Task: estimate the r2SCAN result for MgPdAg (P6₃/mmc, no. 194).
Answer: net moment 0.0 μB/atom

Q: What does r2SCAN+rVV10 give for KCuS (P6₃/mmc, no. 194)?
A: The net moment is 0.0 μB/atom.

Q: What does PBEsol, harmonic give for LaNi₂Rh₂Si (Cmmm, no. 65)?
A: The lowest optical phonon at Γ (negative if imaginary) by PBEsol is 90 cm⁻¹, the highest phonon at Γ without the LO shift by PBEsol is 369 cm⁻¹, the lowest phonon among the waves that double the cell (negative if imaginary) by PBEsol is 27 cm⁻¹, the most imaginary phonon (negative, or 0 if there is none) by PBEsol is 0 cm⁻¹, the top of the phonon spectrum by PBEsol is 399 cm⁻¹ and the mean phonon frequency by PBEsol is 177 cm⁻¹.

Q: What does HSE06+D3 give for LiZrCl₄ (P2/m, no. 10)?
A: The theoretical band gap is 1.4 eV.

Q: What does r2SCAN give for Pb3I2Cl4 (R-3m)?
A: The electronic permittivity by r2SCAN is 4.76.

Q: What does PBE give for Li₂SrTl (Fm3̄m, no. 225)?
A: The net moment is 0.0 μB/atom.

Task: estimate the r2SCAN result for Zn₂SnGeAs₄ (I4̄, no. 82).
Answer: energy of formation -0.2 eV/atom

Task: estimate the anisotropic Eliashberg theory in PBEsol result for RaPdCd (P-62m).
Answer: superconducting temperature by anisotropic Eliashberg theory 0.0 K